DFT results

Compound  Symmetry  Method  Result
Tl$_6$BrCl$_5$  No. 12  HSE  computed least direct gap 2.94 eV; computed band gap with spin-orbit coupling 2.73 eV; computed least direct gap with spin-orbit coupling 2.73 eV
Ca$_2$RuAuN  No. 123  r²SCAN  states at the Fermi level per eV per atom of its element (Ca 3d) 0.23; states at the Fermi level per eV per atom of its element (Ru 4d) 0.69; states at the Fermi level per eV per atom of its element (Au 5d) 0.044; states at the Fermi level per eV per atom of its element (N 2p) 0.18
C14H12BClN2O2  C2/m  HSE  computed band gap 3.7 eV
Y4AlSe2  Cmcm  r2SCAN+rVV10  unscreened plasma energy of free electrons 2.14 eV; least unscreened plasma energy over polarisations 1.55 eV; lowest plasmon 13.58 eV; sunlight absorbed by an opaque piece 53 %; daylight through a 10 nm film 37 %; width of hyperbolic range 0.00 eV